Calculated properties

crystal  symmetry  method  ionisation energy (DD-RSH-CAM) [eV]  electron affinity (EA) from the DD-RSH-CAM hybrid functional [eV]
CdMg₂Te₃(001) surface  Pnnm  DD-RSH-CAM, as a correction to r2SCAN+rVV10  6.36  3.09
PbF₃(100) surface  Pmn2₁  DD-RSH-CAM, as a correction to r2SCAN+rVV10  10.48  5.67